MS2 predicts that Cs₄Ba₅Na₃ (space group Amm2) (remark: doubtful: it includes the strain energy of another functional's geometry) has a mixing enthalpy with respect to P63/mmc CsBa₂ and P63/mmc CsNa₂ of 30.79 meV per atom.